Computed values

| Compound | Space group | Case | Method | Remark | Result |
|---|---|---|---|---|---|
| single F-for-O substitution in an amorphous oxide with cation composition In:Ga:Zn = 1:1:4 | - | at an O site originally bonded to Ga at 1.84 Å, Ga at 1.88 Å, Zn at 2.02 Å, Zn at 2.25 Å, Fermi level at the conduction band minimum, against ½F2 and ½O2 | DD-PBE0 | a learned potential made the glass; not checked against measurements; one site in one model; includes a lasting rearrangement of the glass | ΔEf (charge +1) -0.52 eV; ΔEf (charge -1) 0.50 eV |
| substrate-free HfO2 film with a thickness of 6 cation layers, cut parallel to the (100) plane of the polar Pca21 crystal | - | polar axis c, with 2 × (O replaced by NH) on each face per 25 Å² cell | r2SCAN on r2SCAN+rVV10 geometries | not checked against measurements | specific surface energy (mean of both faces, relative to the crystal and free NH3 and H2O at 0 K) 3.11 J/m2; relative energy (references: monoclinic P21/c bulk, free NH3 and free H2O, 0 K) 879.1 meV per cation; energy of the uncleaved crystal above the bulk monoclinic phase (space group P21/c) 61.7 meV per cation; reaction energy ΔE per replacement of O with NH on the pristine film, consuming NH3 and releasing H2O (negative if favourable) 1.111 eV |
| α-AlF3 | R-3c | Cl interstitial | r2SCAN with HSE06 band edges | a lower state may be missing; the carriers may be the host's own; a charge may not be stable; the guest may have taken a host atom's site | max. stable charge state q 3 e |
| a rearranged form of fluorinated monoclinic ZrO2(-111), with F, after replacing 1.5 O per nm² by 2 F each | - | 1.33 nm² cell | r2SCAN+rVV10 | a rebuilt layer, which a real surface needn't reach | total number of ruptured back bonds in the cell 6 |
| amorphous SiO2 with 4.1 OH per nm² | - | reaction [C8H17O3P]H* + RuO4 → [C8H17O3P]ORuO2(OH)* at a full inhibitor layer of octylphosphonic acid (bound by OctPO3H2 + OH* → PC8H18O3* + H2O; 4.1 per nm²), less one molecule per cell,, 1.45 nm² cell, gas at 10 Pa | transition-state theory on rev-vdW-DF2//r2SCAN+rVV10 | not checked against measurements; an unconfirmed saddle; one patch of a glass that a learned potential made; the reference layer relaxed to a lower form; the slab has a lower form; with estimated vibrations | Arrhenius activation energy of the surface reaction starting from the adsorbed state at 250 °C 1.13 eV; log10 of the first-order rate constant for reaction of the adsorbed species, in s⁻¹, at 250 °C 1.2; log kb (base 10, backward reaction, s⁻¹) at 250 °C -1.4; log10 of the reactive sticking probability at 250 °C -10.8 |
| Os | P6_3/mmc | free-standing [2-1-10] nanowire (d = 1.23 nm), 23 atoms per repeat | PBEsol + non-self-consistent spin-orbit coupling on rescaled r2SCAN geometries | functionals differ widely on its moments; its moments gain little, and may vanish with more k-points | density of states at the Fermi level 0.996 states/(eV atom) |
| MeOH adsorbed on diamond(100)-(2×1), with one H on each dimer atom | - | coverage 0.99 per nm², intact | r2SCAN+rVV10 | - | net QTAIM charge of the adsorbate -0.02 e; vacuum energy level shift on adsorption 0.28 eV |
| Mo(C6H6)(ads) → Mo(ads) + C6H6(ads) on Mo(110) | - | - | optB88-vdW//rev-vdW-DF2 | the same calculation in rev-vdW-DF2 missed its lab check | ETS − EIS, with the adsorbed reactant as initial state 0.31 eV |
| a-InGaZnO4 functionalized with OH at 6.9 groups/nm² | - | O atom (bonded to H and C; accepting an H bond from O, donating an H bond to O) of intact adsorbed HCOOH, coverage 0.86 per nm² | HSE06 ΔSCF on r2SCAN+rVV10 geometries | its lab check passed, but had no case like this; one small patch, and a learned potential made the glass; the surface is metastable, as it has a lower form | O 1s BE (vs. E_vac of the adsorbate-free surface, one-point calibration to experiment) 538.32 eV; XPS chemical shift of O 1s from the substrate component 3.78 eV |
| PCl3 adsorbate on a clean RuAl(110) substrate | - | coverage 1.00 per nm², intact | rev-vdW-DF2 | at best metastable, as a reacted form is lower in r2SCAN+rVV10 | shortest bond length between an P atom of the adsorbate and an Ru atom of the surface 2.16 Å |
| B19 MoPt | - | (010) top surface, current along [100], single crystal with fully diffuse surfaces | r2SCAN + a Boltzmann size-effect model | not checked against measurements; its bulk resistivity comes from a calculation that missed its lab check | 295 K resistivity of a square nanowire, 5 nm × 5 nm cross-section 26.8 uOhm cm; 295 K resistivity of a square nanowire, 10 nm × 10 nm cross-section 21.5 uOhm cm; 295 K resistivity of a square nanowire, 20 nm × 20 nm cross-section 18.7 uOhm cm |
| Ir | Fm-3m | in hydrostatic tension | PBEsol | - | hydrostatic tensile stress at a mean linear strain of 0.8% 8.72 GPa; hydrostatic tensile stress at a mean linear strain of 2% 19.8 GPa; hydrostatic tensile stress at a mean linear strain of 4% 33.7 GPa; hydrostatic tensile stress at a mean linear strain of 6% 43.2 GPa |
| the gas-phase reaction Co(iPr-amd)2 → Co(CH3CH(CH3)NC(CH3)NCHCH3)(iPr-amd) + CH3 | - | iPr-amd: N,N'-diisopropylacetamidinate | PBE0-D3(BJ) | not checked against measurements; a ground state's spin is unsure | enthalpy of reaction at 298 K 289.0 kJ mol⁻¹; entropy change on reaction at a temperature of 298 K and a pressure of 1 bar 144 J/(mol K) |
| gas-phase dissociation EtPO3H2 → PO(OH)2 + C2H5 | - | parent molecule: ethylphosphonic acid | PBE0-D3(BJ)//ωB97X-D3(BJ) | not checked against measurements | bond dissociation energy at 0 K 3.73 eV |
| SiH3Cl adsorbed on Si-terminated NiSi2(111) precovered with 3.3 (EtCp) per nm² | - | 1.54 nm² cell | optB88-vdW//rev-vdW-DF2 | the same calculation in rev-vdW-DF2 missed its lab check on clean surfaces; the layer has a lower arrangement that the search missed; the search may have missed a lower arrangement of the layer | chemisorption or physisorption energy (negative if bound) -0.44 eV |
| vacancy-compensated Gd-doped Pca2₁ ZrO2, Gd on 6.25% of cation sites and vacancies on 1.56% of O sites | - | (001) film at -3% biaxial strain, one quasi-random Zr30Gd2O63 cell, uniform polarization reversal through the tetragonal structure | r2SCAN | the same calculation in r2SCAN+rVV10 missed its lab check; real films switch at far lower fields | ideal coercive field from the steepest point of the switching energy profile, forward 8.4 MV/cm; Ec (intrinsic, max. path slope, backward) 5.6 MV/cm |